We ran r2SCAN+rVV10 on Sb4Te4SeS (R-3m) and found that its theoretical density is 6.00 g/cm^3, its E_compound − E_competing phases is 2 meV per atom and its cohesive energy is 2.87 eV per atom.

When Al2O3 (Cmc21) is calculated with DFT-r2SCAN, the theoretical density is 2.58 g/cm^3, the E_compound − E_competing phases is 98 meV per atom and the cohesive energy is 6.35 eV per atom. Experimentally, Al2O3 (hexagonal, R-3c) has a density of 3970 kg/m³. Experimentally, Al2O3 (phase not stated) has a cohesive energy of 6.33 eV per atom (atomization enthalpy at 298 K, from measured heats, thermochemical cycle).

We ran DFT-HSE06 on MoRuGe4 (Cm) and found that its theoretical density is 8.48 g/cm^3 and its E_compound − E_competing phases is 154 meV per atom.

We ran r2SCAN+rVV10 on ZnMgGe2As4 (I-4) and found that its theoretical density is 4.75 g/cm^3, its E_compound − E_competing phases is 19 meV per atom and its cohesive energy is 3.25 eV per atom.